We ran transition-state theory on ωB97M-V//r²SCAN+rVV10 on the reaction O-H* + SiMe3(NMe2) → O-SiMe3* + HNMe2 (SiMe3(NMe2) = (dimethylamino)trimethylsilane) on β-Si3N4(0001) with 6.0 OH and 6.0 NH per nm² (1.50 nm² cell, gas at 10 Pa) (remark: r2SCAN+rVV10 missed its lab check on sticking probabilities; a higher saddle may lie on the way; the saddle covers only part of the step; the slab has a lower form) and found that its base-10 logarithm of the per-site net rate in s⁻¹ at 150 °C, assuming no competing reactions is 0.4, its base-10 logarithm of the per-site net rate in s⁻¹ at 250 °C, assuming no competing reactions is -0.2, its base-10 logarithm of the per-site net rate in s⁻¹ at 350 °C, assuming no competing reactions is -0.7 and its base-10 logarithm of the per-site net rate in s⁻¹ at 450 °C, assuming no competing reactions is -0.9.